According to HSE06 hybrid DFT, L12 Pd3Ti [Pm-3m, No. 221] has a theoretical band gap E_g of 0.00 eV. At the HSE06 hybrid DFT level, CoIrSc2 [Fm-3m, No. 225] shows a theoretical band gap E_g of 0.00 eV. At the HSE06+D3(BJ) level, TaNbTe4 [P3m1] (4 + 4 superlattice) shows a theoretical band gap E_g of 0.00 eV. At the HSE06 hybrid DFT level, ordered CuIn0.5Al0.5SSe [P1, No. 1] shows a theoretical band gap E_g of 1.76 eV. According to r2SCAN meta-GGA, InTlHf2Sc4 [P4/mmm, No. 123] (2 + 2 superlattice) has a theoretical band gap E_g of 0.00 eV. According to r²SCAN+D3(BJ), ordered Nb2Se1.5S1.5 [P-1, No. 2] (2 + 2 superlattice) has a theoretical band gap E_g of 0.00 eV. According to GGA-PBEsol, In2AgCuTe4 [Pm, No. 6] (1 + 1 superlattice) has a theoretical band gap E_g of 0.00 eV. At the HSE06 hybrid DFT level, scheelite-type WBaO4 (remark: doubtful: the pseudopotential, basis or grid may have caused an error) shows a theoretical band gap E_g of 5.84 eV. According to r²SCAN-L, FeCo2Zn [Fm-3m] has a theoretical band gap E_g of 0.00 eV. At the WC level, Pt3Ni3Cu2Rh2Ta2 [R3m, No. 160] (1 + 1 superlattice) shows a theoretical band gap E_g of 0.00 eV. At the r²SCAN50 level, Zn4SSe3 [I-42m] shows a theoretical band gap E_g of 5.10 eV. According to CAM-B3LYP, ordered CuIn0.5Al0.5STe0.5Se0.5 [P1, No. 1] (1 + 1 superlattice) has a theoretical band gap E_g of 4.25 eV.